| Crystal | Symmetry | Functional | Result |
|---|---|---|---|
| CaNi2Sb2 | P4/nmm | HSE06 | DOS within ~0.2 eV of E_F 0.376 states/eV per atom |
| intermetallic Ti3Ir2Cu | P-3m1 | MACE-MPA-0 (machine-learned potential) | lowest zone-centre optic mode frequency (negative when imaginary) -78.63 cm⁻¹ |